crystal	symmetry	system	theory	remark	hole mass (harmonic mean over directions) [m_e]
rhombohedral BeMg3Hg3S7	R3m	-	DFT (LDA)	-	0.311
trigonal indium(III) oxide	P3121	-	PW91	doubtful	2.013
tetragonal Na2PbTiO4	I-4m2	-	DFT-PBE	-	0.854
indium monosulfide	-	2D form, in-plane uniaxial ε = -0.75%, ⊥ shortest lattice translation	PBE+SOC	doubtful	3.611